Calculated properties

1. Si–N bond-breaking reaction of Si(NH2)2(OH)-N(SiH3)2 (a cluster representing silicon nitride) with HF and HCl in water, explicit solvation by 3 extra waters, 1 molar etchant in preassociated form, associative channel: r2SCAN-D4/SMD//B3LYP-D4 (remark: this method missed its lab check) Gibbs energy of the fourth intermediate relative to the separated reactants (adduct, 25 °C) -74.2 kJ/mol, Gibbs energy of the fifth transition state relative to the separated reactants (H transfer, 25 °C) -48.7 kJ/mol, Gibbs energy of the fifth intermediate relative to the separated reactants (adduct, 25 °C) -97.5 kJ/mol, Gibbs energy of the sixth transition state relative to the separated reactants (Si-N breaks, 25 °C) -81.8 kJ/mol, Gibbs energy of the product complex relative to the separated reactants (25 °C) -138.9 kJ/mol